Task: estimate the SevenNet-l3i5 (machine-learned potential) result for Al3V3N8 (#6).
Answer: bulk modulus 106 GPa

Task: estimate the GGA-PBEsol result for ordered Hf0.5Zr0.5N (#123).
Answer: bulk modulus 281 GPa

Q: What does SevenNet-0 (machine-learned potential) give for YCoO3 (R3c)?
A: The bulk modulus is 38 GPa.

Task: estimate the GGA-PBEsol result for molybdenum.
Answer: bulk modulus 280 GPa
When it is measured, the bulk modulus is 272.5 GPa (300 K).

Q: What does r2SCAN+rVV10 give for MgPbO3 (#161)?
A: The bulk modulus is 138 GPa.

Task: estimate the MACE-MPA-0+D3(BJ) (machine-learned potential) result for KLaTi2O6 (#38) (remark: doubtful: the cell is unstable against strain in DFT).
Answer: bulk modulus 189 GPa

Task: estimate the MACE-MPA-0 (machine-learned potential) result for Co4B3 (#15).
Answer: bulk modulus 235 GPa

Task: estimate the MACE-MPA-0 (machine-learned potential) result for Fe4Ir2PtNi (C2/m).
Answer: bulk modulus 192 GPa

Q: What does SevenNet-l3i5+D3(BJ) (machine-learned potential) give for Ba2ZrSnO6 (#123)?
A: The bulk modulus is 151 GPa.

Q: What does MACE-MPA-0 (machine-learned potential) give for lithium selenate (#63)?
A: The bulk modulus is 54 GPa.

Task: estimate the PET-OMat-S (machine-learned potential) result for Se2MoO9 (#164).
Answer: bulk modulus 125 GPa

Q: What does DFT-LDA give for BAlAsN (P3m1)?
A: The bulk modulus is 156 GPa.